Calculated properties

DFT-r2SCAN predicts that triclinic Ni$_8$OSe$_{15}$ [P1, no. 1] has a ΔH$_f$ of -0.32 eV per atom.